DFT results

Compound	Space group	Theory	Remark	Result
Sc$_{4}$AuZn$_{3}$	#123	DFT-r2SCAN	-	width of hyperbolic range 0.00 eV; mean interband ε2 from 800 to 2500 nm 28
Fr$_{2}$Hg$_{3}$Sn$_{2}$S$_{8}$	#2	r2SCAN+rVV10	-	band centre from the valence band top (filled shells, S 3p) -1.74 eV
CaLa3Ru	P1	DFT-r2SCAN	-	states at the Fermi level 0.98 per eV per atom
SrRh6SiP3	P-6m2	DFT-r2SCAN	-	states at the Fermi level per eV per atom of its element (Sr 4d) 0.20; states at the Fermi level per eV per atom of its element (Rh 4d) 0.55; states at the Fermi level per eV per atom of its element (Si 3p) 0.13; states at the Fermi level per eV per atom of its element (P 3p) 0.27
Hf$_{5}$GaSb$_{3}$	#193	DFT-r2SCAN	-	absorption of a small sphere in water (400 to 700 nm) 15 μm²/μm³; absorption of a small sphere in water (700 to 1350 nm) 4.1 μm²/μm³
LaSc$_{5}$In$_{6}$	#71	DFT-r2SCAN	-	mean Bader basin volume (La) 24.4 Å³; mean Bader basin volume (Sc) 13.9 Å³; mean Bader basin volume (In) 31.9 Å³
PdPt9Ga2	P4/mmm	DFT-r2SCAN	metallic, and in good metals electrons carry most of the heat	bulk over shear modulus 4.10; longitudinal sound speed 4.18 km/s; transverse sound speed 1.79 km/s; mean sound speed 2.03 km/s; Debye temperature 244 K; minimum lattice thermal conductivity 0.71 W/(m K)
TlTiWO5F	Ima2	DFT-r2SCAN	-	field gradient Vzz (Tl) 11.7 ×10²¹ V/m²; field gradient's asymmetry (Tl) 0.53; field gradient Vzz (Ti) 8.43 ×10²¹ V/m²; field gradient's asymmetry (Ti) 0.08; quadrupole coupling size (Ti) 50.4 MHz; highest NQR line (Ti) 10.8 MHz
Cs2Hg2CrBr4	I4/mmm	r2SCAN+rVV10	-	nearest neighbours (Cr–Br) 2.53 Å; nearest neighbours (Hg–Cr) 2.96 Å; nearest neighbours (Cs–Br) 3.67 Å
Rb2MoBr6	Fm-3m	r2SCAN+U+rVV10	-	site moments (Mo) 1.61 μB
Cs$_{2}$MnCl$_{4}$F$_{2}$	#139	DFT-HSE06	-	calculated least direct gap 2.15 eV
La$_{2}$NiAgZn	#11	DFT-r2SCAN	-	states at the Fermi level per eV per atom of its element (La 5d) 1.25; states at the Fermi level per eV per atom of its element (La 4f) 0.13; states at the Fermi level per eV per atom of its element (Ni 3d) 0.32; states at the Fermi level per eV per atom of its element (Ag 4d) 0.051; states at the Fermi level per eV per atom of its element (Zn 3d) 0.008